| compound | space group | case | method | remark | result |
|---|---|---|---|---|---|
| diffusion of the pair of substitutional As and a vacancy on Si sites along the Σ13 (510)[001] symmetric tilt grain boundary in diamond-cubic Si | - | charge 0 | DD-PBE0 | not checked against measurements; a lower path may exist | diffusion barrier along [1-50] 2.49 eV; migration barrier along the easiest direction, referenced to bulk 1.38 eV; migration barrier in the easiest direction minus the bulk's, plus the segregation energy 0.05 eV |
| gas-phase reaction WCl5 + H2O → WCl4(OH) + HCl | - | - | ωB97M-V//PBE0-D3(BJ) | not checked against measurements; spin-orbit coupling is treated only roughly | reaction enthalpy ΔHr at T = 298 K -15.6 kJ/mol; free energy change ΔG for the reaction at 298 K, 1 bar -18 kJ/mol; free energy change ΔG for the reaction at 500 K, 1 bar -21 kJ/mol; free energy change ΔG for the reaction at 700 K, 1 bar -24 kJ/mol |
| α-alumina | R-3c | complex formed by a Ge-for-Al substitution and a C-for-O substitution, charge -1, atom: Ge with 1 C at 1.78 Å and 5 O at 1.90 to 2.16 Å, part of the defect | HSE06 ΔSCF on r2SCAN geometries | such values missed their lab check | Ge 2p core-level binding energy shift relative to substitutional Ge on the Al site in charge state +1 -2.23 eV |
| CF2 on W(110) with one threefold-hollow O per two surface W atoms in a (2×1) arrangement | - | molecular adsorption, coverage 0.88 nm⁻² | r2SCAN+rVV10 | at best metastable, as a reacted form is lower in r2SCAN+rVV10 | slab deformation energy 0.20 eV; adsorbate preparation energy 0.46 eV; interaction energy (E_int) of the distorted fragments, adsorbate and surface -3.13 eV; nonlocal correlation contribution to the adsorption energy (dispersion) -0.28 eV; change in zero-point vibrational energy on adsorption 0.05 eV; top harmonic vibrational wavenumber of the adsorbate 1108 1/cm |
| SrTiO3 in its perovskite form | - | (001) film, -3% epitaxial strain, I4cm structure | r2SCAN+rVV10 | not checked against measurements | ECN of Ti 5.6; maximum Ti displacement from the ideal position 0.14 Å; maximum O displacement from the ideal position 0.27 Å |
| H abstraction from H2O* by Me-amd* yielding OH* and HMe-amd* on the (0001) surface of ruthenium | - | HMe-amd: N,N'-dimethylacetamidine, Me-amd: N,N'-dimethylacetamidinate | r2SCAN+rVV10//rev-vdW-DF2 | the same calculation in rev-vdW-DF2 missed its lab check | ETS − EIS, with the reactants adsorbed separately as the initial state 0.19 eV |
| the gas-phase reaction Al(iPr-amd)I2 → Al(CH3)I2 + CH3CH(CH3)NC(CH3)NCHCH3 | - | iPr-amd: N,N'-diisopropylacetamidinate | PBE0-D3(BJ) | not checked against measurements | reaction enthalpy ΔrH at T = 298 K 298.0 kJ/mol; ΔS at 298 K and 1 bar 225 J/(mol K) |
| a-InGaZnO4 cooled at a rate of 270 × 10¹² K/s | - | O atom (of a hydroxyl; neighbours Zn at 2.01 Å (which has 4 O), Zn at 2.06 Å (4 O), In at 2.34 Å (6 O); H at 0.968 Å; 0.97 Å from the defect) at interstitial H (charge -1; as a hydroxyl; nearest metals Zn at 2.6 Å, Zn at 2.7 Å, Zn at 2.8 Å, In at 2.9 Å and In at 3.3 Å) | HSE06 ΔSCF on r2SCAN geometries | a learned potential made the glass; metals trap two of the electrons, and in HSE06 such forms are almost never as stable as charge +1; includes a lasting rearrangement of the glass; without the cell's charged background, about 0.2 eV higher per unit of positive charge | O 1s core-level binding energy shift relative to the O average in the defect-free film 1.45 eV |